With TASK, we obtain for Be4O5Zn [P21, No. 4] a calculated band gap E_g of 6.59 eV.

Calculations on Bi2O6W [P2/c, No. 13] with HSE06 yield a total magnetic moment per atom of 0.00 μ_B/atom.

With Meep, on r2SCAN with the gap of HSE06, we obtain for ordered Hf0.5Ti0.5O2 [Pca21, No. 29] an efficiency η of a metalens zone (λ = 365 nm) of 84 %.

With harmonic phonons in HSE06 (as a correction to r2SCAN's), we obtain for AlO4V [P3121, No. 152] (element: V) (remark: relaxed again to a volume 9% larger than its try's) a wavenumber of the lowest-lying q = 0 optical phonon at the HSE06 level (negative for an unstable mode) of 21 cm^-1, a highest Γ-point phonon frequency without LO-TO splitting (HSE06) of 1083 cm^-1, a phonon ω_min over cell-doubling q (HSE06, < 0 if imaginary) of 19 cm^-1, a largest imaginary phonon frequency (HSE06, given as negative, 0 if none) of 0 cm^-1, a maximum phonon frequency (HSE06) of 1089 cm^-1 and a first moment of the normalized HSE06 phonon DOS of 456 cm^-1.